PBE run on In4Ga2Se5S, nanosheet (remark: doubtful) finished: electron affinity = 4.2 eV
HSE06@PBE run on (10-10)-oriented 2H-aluminum phosphide surface, 6.7 Å slab finished: electron affinity = 3.6 eV
vdW-DF run on gamma-gallium selenide (R3m, #160), nanosheet, number of layers: 1 finished: electron affinity = 3.8 eV; vs observed: GaSe (phase not stated): electron affinity 3.35 eV
PBE run on indium antimonide (InSb), film, in (110) orientation,, roughly 9 Å in thickness, outermost Sb sites occupied by P finished: electron affinity = 4.4 eV
PBE run on (11-20)-oriented Si5C surface (P3m1, #156), 3.6 Å slab finished: electron affinity = 4.4 eV
PBE run on (100)-oriented RbNaLi2O2 surface (Pmn21, #31), 3.4 Å slab finished: electron affinity = 1.3 eV
HSE06@PBE run on LaTaO4 (P2/c), (010) surface, 17.0 Å film finished: electron affinity = 2.0 eV
r2SCAN run on magnesium metagermanate (MgGeO3) (C2/m, #12), (100) surface plane, 12.4 Å slab finished: electron affinity = 4.7 eV
SCAN run on Y2ScInN4 (P4mm), (110) surface, 9.5 Å film finished: electron affinity = 2.2 eV
revTPSS run on akimotoite (magnesium metasilicate), (0001) surface plane, 18.3 Å slab finished: electron affinity = 0.8 eV
PBEsol run on (11-20)-oriented Si9C surface (R3m, #160), 3.7 Å slab finished: electron affinity = 4.6 eV
LDA run on AgP2BiSe6 (R-3, #148), nanosheet, number of layers: 1 (remark: doubtful) finished: electron affinity = 4.5 eV
PBE run on (100)-oriented CsO3Cl surface (Pmn21, #31), 13.1 Å slab finished: electron affinity = 1.1 eV
RPBE run on (001)-oriented rutile hafnium oxide surface (P42/mnm, #136), 6.4 Å slab finished: electron affinity = 1.7 eV; vs observed: HfO2 (phase not stated): electron affinity 2.5 eV
PBE+D3(BJ) run on beta-TeO2 (Pbca), sheet, 1 layer finished: electron affinity = 3.4 eV
LDA run on SnSi3 (Cmcm), (001) surface, 8.0 Å film, hydrogen-capped finished: electron affinity = 3.7 eV
PBEsol run on AlPO4 (P21), (001) surface, 4.5 Å film finished: electron affinity = 2.8 eV
PBE run on (11-20)-oriented Li2GeWO6 surface (R-3, #148), 10.1 Å slab finished: electron affinity = 4.4 eV
HSE06@PBE run on PbSb2O6-type CaSb2O6 (P-31m), (11-20) surface, 10.5 Å film finished: electron affinity = 5.0 eV
PBEsol run on silver chloride (AgCl) (P63mc, #186), (10-10) surface plane, 14.5 Å slab finished: electron affinity = 5.0 eV; vs observed: AgCl (Fm-3m): electron affinity 3 eV
PBE run on KSb (P21/c), (010) surface, 10.6 Å film finished: electron affinity = 3.1 eV
r2SCAN run on (11-20)-oriented Ga2Al3Sb5 surface (Cm, #8), 6.5 Å slab finished: electron affinity = 4.8 eV
PBE run on (11-20)-oriented K2ClBr surface (R-3m, #166), 4.5 Å slab finished: electron affinity = 1.5 eV
PBE run on (11-20)-oriented YScAl2N4 surface (R-3m, #166), 7.8 Å slab finished: electron affinity = 2.6 eV
PBEsol run on BiSb3Se2S2Te2, sheet finished: electron affinity = 4.9 eV
PBEsol+D3(BJ) run on Ge5SiAsP5 (Cm, #8), nanosheet, 3L (remark: doubtful) finished: electron affinity = 4.4 eV
r2SCAN run on CuInTe2 (I-42d), (110) surface, 4.5 Å film finished: electron affinity = 3.7 eV
PBEsol+U run on (111)-oriented cuprite cuprous oxide surface, 7.3 Å slab finished: electron affinity = 4.3 eV; vs observed: Cu2O (cuprite, Pn-3m): electron affinity 3.1 eV (300 K, approximate value)
HSE06+D3(BJ) run on (100)-oriented Lu4S5O surface (C2, #5), 4.9 Å slab finished: electron affinity = 2.7 eV
PBE run on aluminum nitride (AlN) (F-43m, #216), (110) surface plane, 7.8 Å slab finished: electron affinity = 3.2 eV; vs observed: AlN (P63mc): electron affinity 1.9 eV
LDA run on (100)-oriented In3Ga2PAs4 surface (Imm2, #44), 4.2 Å slab finished: electron affinity = 4.1 eV
LDA run on (100)-oriented Mg2CdHg2S5 surface (I-4m2, #119), 8.2 Å slab (remark: doubtful: the cells may differ in a second way, such as a distortion that only some of them made, so their differences needn't come from the stated change) finished: electron affinity = 4.6 eV